Calculated properties

[r²SCAN] PdNi5Te6Se2 (R3m), pressurized to 2 GPa: density of states N(E) averaged over approximately E_F ± 0.4 eV = 0.572 states/eV per atom
[TASK] Cu2CdSnSe4 (C2): density of states N(E) averaged over approximately E_F ± 0.4 eV = 0.436 states/eV per atom
[PBEsol] V8Ru3Pd (P4/mmm): density of states N(E) averaged over approximately E_F ± 0.4 eV = 1.025 states/eV per atom, spin polarisation of the electronic states near the Fermi level = 2.35 %, arithmetic mean of the Voigt and Reuss shear moduli = 83.69 GPa, modulus of elasticity (Hill average) = 224.8 GPa, elastic stiffness c11 = 366.2 GPa, elastic stiffness c12 = 189.3 GPa
[MVS] Ni2SiSe4 (Fd-3m): density of states N(E) averaged over approximately E_F ± 0.4 eV = 0.698 states/eV per atom
[MVS] C12H12Br2Cl2AgN2 (P-1): density of states N(E) averaged over approximately E_F ± 0.4 eV = 0.091 states/eV per atom
[PBEsol] Zr2Ni2GeSb (I-42d): density of states N(E) averaged over approximately E_F ± 0.4 eV = 0.394 states/eV per atom
[r²SCAN] NbMoRu2Co2 intermetallic (Cm), (001) in-plane biaxial strain of -1%: density of states N(E) averaged over approximately E_F ± 0.4 eV = 1.000 states/eV per atom
[r²SCAN] gold tin antimonide AuSnSb (F-43m) (remark: doubtful): density of states N(E) averaged over approximately E_F ± 0.4 eV = 0.308 states/eV per atom
[PBEsol] YSc2Hf3N6 (C2/m), +3% biaxial strain in the (010) plane, other dimensions held: density of states N(E) averaged over approximately E_F ± 0.4 eV = 0.252 states/eV per atom, energy relative to the unstrained structure = 35.41 meV/atom, mean in-plane stress (negative in compression) = 15.28 GPa
[r²SCAN] FeCo15Ni4 (P4/mmm), at 7.5 GPa: density of states N(E) averaged over approximately E_F ± 0.4 eV = 0.857 states/eV per atom, spin polarisation of the electronic states near the Fermi level = -69.04 %, maximum atom-resolved spin moment = 2.784 μ_B
[AM05] niobium cobalt germanide Nb3Co4Ge4 (Immm): density of states N(E) averaged over approximately E_F ± 0.4 eV = 0.715 states/eV per atom
[PBEsol+SOC] hcp cobalt metal (P6_3/mmc), moments alternating up-down-up-down: density of states N(E) averaged over approximately E_F ± 0.4 eV = 2.596 states/eV per atom, maximum atom-resolved spin moment = 0.000 μ_B, ΔE with respect to the parallel-spin start = 189.0 meV per Co atom; vs expt.: Co (P63/mmc): ordered moment = 1.72 μB (for Co, 0 K, neutron diffraction)
[r²SCAN] Ta2TiSi2C5 (P3m1), ordered, space group P3m1, 10% unlike pairs: density of states N(E) averaged over approximately E_F ± 0.4 eV = 0.246 states/eV per atom, relative energy taking the P3m1 atomic ordering with 20% unlike-species pairs as zero = -2.369 meV/atom
[r²SCAN] Cu2CdSiS4 (Aem2): density of states N(E) averaged over approximately E_F ± 0.4 eV = 0.204 states/eV per atom, energy relative to the ordered I-42m structure = 136.8 meV/atom
[BEEF-vdW] TaNb5C3S6 (Cm): density of states N(E) averaged over approximately E_F ± 0.4 eV = 0.296 states/eV per atom
[HSE12] SrCaMn8As4 (P2/m) (remark: doubtful: the result may owe much to the strain of another method's geometry): density of states N(E) averaged over approximately E_F ± 0.4 eV = 0.246 states/eV per atom, spin polarisation of the electronic states near the Fermi level = -47.26 %, maximum atom-resolved spin moment = 4.161 μ_B